Computed values

| compound | system | functional | remark | result |
|---|---|---|---|---|
| (011)-oriented surface of orthorhombic Pca21 ZrO₂ | polar axis c, with water at a chemical potential of -1.0 eV from a free molecule's energy at 0 K, lowest termination found, mean of both sides, with H⁺ taken off on the polarization's positive face and H⁺ added on its negative one | r²SCAN+rVV10 | this method missed its lab check | surface energy 1.19 J/m² |
| (210) surface of antipolar orthorhombic (Pbca) HfO2 | long axis a, bare, lowest termination found | r²SCAN+rVV10 | not checked against measurements | surface energy 2.06 J/m² |
| (010) surface of non-polar orthorhombic (Pbcn) Hf0.5Zr0.5O2 | with water at a chemical potential of -1.5 eV from a free molecule's energy at 0 K, lowest termination found | r²SCAN+rVV10 | not checked against measurements | surface energy 1.63 J/m²; water coverage 0 H2O per nm² |
| the (110) surface of anatase (I41/amd) TiO2 | bare, lowest termination found | r²SCAN+rVV10 | not checked against measurements | surface energy 1.52 J/m² |